Calculated properties

At the PBEsol ΔSCF on r²SCAN+rVV10 geometries level, a C atom (bonded to H, 2 C and Hf; one of 7 alike) of intact adsorbed Hf(MeCp)2Me(OMe) on adsorbate-free Mo (110) facet (adsorption density 0.65 nm⁻²) (remark: not checked against measurements; partly dissociated, with a bond stretched by over 18%; at best metastable, as a reacted form is lower) shows a core-level C 1s binding-energy shift (relative to C bonded to H, 2 C and Hf in gaseous Hf(MeCp)2Me(OMe), a weighted mean over 8 such atoms, after adding the adsorbate-free surface's work function) of -0.36 eV.